Task: estimate the rev-vdW-DF2 result for the band of the bend of OH bonded to Si (2 modes per cell) at the reacting site after the step O-H* + Si(nPr)Cl3 → O-Si(nPr)Cl2* + HCl on low-cristobalite SiO$_2$(101) (single-silanol coverage: 4.9 nm⁻²) (1.6 nm² surface cell) (remark: not checked against measurements; the product may have lower forms; less sure, as it couples to atoms that were held).
Answer: infrared intensity I$_⊥$ (per cell, field perpendicular to the surface plane) 140 km/mol

Task: estimate the PBEsol result for the band of the Si-H stretch of SiH bonded to three Si (2 modes per cell) beside the reacting site before the step Ga(CH3)3(g) → Ga(CH3)2* + CH3* (at two bonded surface atoms (bare Si and bare Si)) on otherwise H-covered Si(110) (1.3 nm² cell) (remark: not checked against measurements).
Answer: infrared intensity I$_⊥$ (per cell, field perpendicular to the surface plane) 12 km/mol

Q: What does PBEsol give for the band of the Hf-N stretch of NH2 bonded to Hf (one mode per cell) at the reacting site before the step N-Hf(NH2)(NEtMe)2* + NH3 → N-Hf(NH2)2(NEtMe)* + HNEtMe (earlier: Hf(NEtMe)4 binds at N-H and loses NEtMe as HNEtMe, then NH3 replaces the grafted group's NEtMe with NH2, releasing HNEtMe) on NH$_2$/NH-terminated β-Si$_3$N$_4$(0001) (6.0 NH$_2$ nm⁻², 6.0 NH nm⁻²) (1.5 nm² surface cell) (remark: not checked against measurements; less sure, as it couples to atoms that were held; rough, from few k-points)?
A: The sum of the two in-plane components of the infrared intensity per cell is 30 km/mol.

Task: estimate the PBEsol result for the band of the Ga-O stretch of OH bonded to Ga (the higher in wavenumber of 2 such; one mode per cell) at the reacting site before the step O-H* + MoO2Cl2 → O-MoO2Cl* + HCl on a-InGaZnO$_4$ (6.9 OH/nm²) (1.2 nm² surface cell) (remark: not checked against measurements; one small patch, and a learned potential made the glass; rough, from few k-points).
Answer: sum of the two in-plane components of the infrared intensity per cell 82 km/mol

Task: estimate the rev-vdW-DF2 result for the band of the C-C stretch of CH bonded to two C and Ru (mixed with the bend of CH bonded to two C and Ru; the 4th highest in wavenumber of 4 such; one mode per cell) at the reacting site after the step aniline → NHPh* + H* (aniline dissociates at a bond to H) on bare Ru(0001) (1.0 nm² cell) (remark: not checked against measurements; the product may have lower forms).
Answer: infrared intensity I$_⊥$ (per cell, field perpendicular to the surface plane) 1.4 km/mol

Task: estimate the PBEsol result for the band of the C-C stretch of CH3 bonded to C (mixed with the C-C stretch of CH2 bonded to C and Si; one mode per cell) at the reacting site after the step O-H* + Si(nPr)Cl3 → O-Si(nPr)Cl2* + HCl on hydroxylated ($\bar{1}$11) surface of monoclinic HfO$_2$ with 2.3 terminal OH/nm² and 2.3 bridging OH/nm² (1.3 nm² surface cell) (remark: not checked against measurements; the product may have lower forms).
Answer: infrared intensity I$_⊥$ (per cell, field perpendicular to the surface plane) 1.8 km/mol